Within MACE-MPA-0 (machine-learned potential), a FeSi-type CrSi(001) slab (6.8-Å-thick slab) is found to have a specific surface energy of 2.06 J m⁻². Within GGA-PBEsol, a PtTe(11-20) slab in R-3m (7.9-Å-thick slab) is found to have an electronic DOS in a window of about ±0.2 eV centered on the Fermi energy of 0.488 states/eV per atom. Within PBE+D3(BJ), a NaAgO(110) slab in F-43m (6.0-Å-thick slab) is found to have an electron affinity of 3.50 eV. Within DFT-LDA, a sheet of WSeTe in P63mc (1 layer) (remark: doubtful) is found to have an ionization potential of 5.57 eV. a La$_{2}$Pd$_{2}$Cd(101) slab in P4/mbm (5.3-Å-thick slab) was studied in GGA-PBEsol (remark: doubtful), where its electronic DOS in a window of about ±0.2 eV centered on the Fermi energy equals 0.707 states/eV per atom. Within PBEsol+D3, a neutral cadmium vacancy (site 4 of 4) in Cd$_{4}$Zn$_{2}$S$_{3}$Se$_{3}$ in P3m1 (supercell size: 36 atoms) (remark: doubtful: the moment doesn't fit the electron count, so bands are partly filled on this k-mesh) is found to have a total spin moment per cell of 1.177 μ_B and a maximum site-projected spin moment of 0.272 μ_B. Within GGA-PBEsol, LiAgCl$_{2}$ in P4/mmm is found to have an atomic volume of 19.0 Å³ per atom. BaPb$_{2}$As$_{2}$O$_{8}$ in P1 was studied in RPBE (remark: doubtful: it includes the strain energy of another functional's geometry), where its formation energy referenced to the C2 phases of Pb$_{3}$As$_{2}$O$_{8}$ and Ba$_{3}$As$_{2}$O$_{8}$ equals 2.88 meV per atom. MgZn2Al2Si3N8 in Pm was studied in r²SCAN (remark: doubtful: it includes the strain energy of another functional's geometry), where its formation energy referenced to the Pm phases of Zn$_{3}$Al$_{2}$Si$_{3}$N$_{8}$ and Mg$_{3}$Al$_{2}$Si$_{3}$N$_{8}$ equals 0.090 meV per atom. Chlorine incorporated on the selenium sublattice in ordered CdSe$_{0.5}$Te$_{0.5}$ in P3m1 (site fraction 1/9) was studied in PET-OMAD-S+D3(BJ) (machine-learned potential), where its substitution energy equals -0.10 eV. a NaMnSb(100) slab in P4/nmm (6.5-Å-thick slab) was studied in GGA-PBEsol (remark: not the ground state), where its net spin moment equals 0.99 Bohr magnetons per atom. Within HSE06@PBE, the (010) surface of SiO2 in Pna21 (7.1 Å film) is found to have an electron affinity of 4.00 eV. Experiment gives SiO2 (amorphous) an electron affinity of 0.9 eV (300 K, approximate).